DFT results

a C dangling bond (backed by three Si, a C adatom over a second-layer C) near the interface of SiO2 on the polar faces of 4H-SiC (model 2), 0.5 Å into the amorphous SiO2 from interface 1, the Si face, (0001), of 4H-SiC against SiO2, total charge 0, reaction: C• + H2 → C-H + H / r2SCAN + transition-state theory with a kT/h prefactor (remark: one path at one site in one model; the released atom ends up bonded, not free; the same calculation in HSE06 missed its lab check) / log10 of the zero-point-energy-corrected forward reaction frequency in Hz (s⁻¹) at 125 °C 11.0 / log10 of the zero-point-energy-corrected forward reaction frequency in Hz (s⁻¹) at 400 °C 12.0 / log10(k_rev/s⁻¹) with zero-point energy correction at 125 °C -21.4 / log10(k_rev/s⁻¹) with zero-point energy correction at 400 °C -7.2
threefold-coordinated Ge with two Si and one Ge neighbours and an unpaired dangling bond, near SiO2 on relaxed Si0.5Ge0.5(001), 0.5 Å into the Si0.5Ge0.5 from interface 2, total charge +1, reaction: Ge-H + H on an anion → bare Ge + H2 / HSE06 + transition-state theory with a kT/h prefactor (remark: one path at one site in one model; this method missed its lab check) / log10 of the zero-point-energy-corrected forward reaction frequency in Hz (s⁻¹) at 125 °C 6.6 / log10 of the zero-point-energy-corrected forward reaction frequency in Hz (s⁻¹) at 400 °C 9.4 / log10(k_rev/s⁻¹) with zero-point energy correction at 125 °C 9.0 / log10(k_rev/s⁻¹) with zero-point energy correction at 400 °C 10.8